formula & space group & case & method & remark & result \\
\hline
Ti6C3N2 & C2/m & (110) surface, 4.3 Å film & r2SCAN meta-GGA & - & density of states within about 0.2 eV of the Fermi level 0.604 states/eV per atom \\
NiS & P4₂/mmc, #131 & - & r2SCAN meta-GGA & - & density of states within about 0.4 eV of the Fermi level 0.467 states/eV per atom \\
Zn₃Rh₂IrZr₃ & P6̄2m, #189 & - & r2SCAN meta-GGA & - & calculated band gap 0.00 eV \\
Ta6NbCo6 & R-3m & (10-11) surface, 8.4 Å film & DFT (PBEsol) & - & mean distance to the nearest neighbour 2.482 Å; distance between the film's outermost nuclei 7.557 Å; shortest distance between two atoms 2.339 Å \\
Mg2GeO4 & Fd-3m & Pt substituting for Ge, 1 in 8 & DFT (PBEsol) & - & net spin moment of the cell 2 μB; largest spin moment on one atom 0.860 μB \\
BiTi & P2₁3, #198 & - & HSE06 hybrid DFT & - & volume 21.1 Å³/atom \\
Zn₂HgSe₂Te(112̄0) slab & P3m1, #156 & t_film = 8.4 Å & DFT (PBEsol) & - & electron affinity 4.23 eV \\
NiO2 & P63mc & sheet, 4 layers & rev-vdW-DF2 & - & electron affinity 7.34 eV \\
LaNiCuAl2 & P4/nmm & (100) surface, 4.2 Å film & optB86b-vdW & doubtful & density of states within about 0.2 eV of the Fermi level 0.854 states/eV per atom \\
NaH3O2 & Pbca & neutral Na vacancy, 48-atom cell & rVV10 & - & mean outward shift of the defect site's first shell of neighbours 0.037 Å; largest shift of a host atom 0.205 Å \\
ZnHg₂MgS₄(112̄0) slab & R3m, #160 & t_film = 10.1 Å & AM05 & - & calculated band gap 1.64 eV \\
Ni₂Ti₃Si₄ & C2/m, #12 & silver replacing nickel, on 1 of 8 sublattice sites & HSE06 hybrid DFT & - & density of states within about 0.4 eV of the Fermi level 0.355 states/eV per atom \\